DFT results

r2SCAN ΔSCF on r2SCAN+rVV10 geometries run on Rh(111) (clean surface), surface Rh atom (bonded to 9 Rh, and to C of the adsorbate; 0.1 Å above the adsorbate-free surface's top heavy atom) beside intact adsorbed Ru(EtCp)2, coverage 1.01 × 10¹⁴ cm⁻² (remark: its lab check passed, but had no case like this; partly dissociated, with a bond stretched by over 18%) finished: Rh 3d5/2 core-level binding energy (CLBE, Fermi-level reference, aligned to one measured peak) = 307.05 eV, Rh 3d5/2 binding energy shift relative to the substrate peak = -0.17 eV, initial-state term of ΔEB(Rh 3d5/2) relative to the substrate line = -0.40 eV, final-state contribution to the Rh 3d5/2 core-level shift relative to the substrate peak = 0.23 eV